Ba₂CaUO₆ [P2₁/c] | r²SCAN | r2SCAN phonon thermal conductivity κph in the direction of best heat conduction at 300 K 1.60 W/mK
Cd₂SiS₄ [I-42m], (001) face | r²SCAN | surface formation energy 0.47 J m⁻²
Hf3AlN [Cmcm], (010) surface | r²SCAN | surface formation energy 2.24 J m⁻²
Y₆WO₁₂ [R-3] | G0W0@r2SCAN (with r2SCAN's spin-orbit coupling added) | calculated direct bandgap Eg,dir (G0W0 with SOC) 5.13 eV | calculated difference between the direct and fundamental band gaps (G0W0+SOC) 0.05 eV
YBi3S6 [R-3], (11-20) surface | r2SCAN+rVV10 | E_vac − E_VBM 5.57 eV
Ag₂ZnGeTe₄ [I-4] | HSE06+D3 | heat of formation -0.18 eV per atom
C49 TiSi₂ [Cmcm] | r²SCAN | root-mean-square Fermi speed ⟨v_F²⟩^(1/2) 4.83 10⁵ m/s | a-axis plasma energy ħω_p 3.58 eV | plasma frequency ωp along b 2.30 eV | unscreened plasma frequency along c 3.77 eV
BaMg₂O₃ [Immm] | HSE | magnetization M 0.00 Bohr magnetons per atom